Calculated properties

According to r²SCAN, Ni5Cu2Zn2 (space group #12) has a formation energy from the elements of -0.07 eV/atom.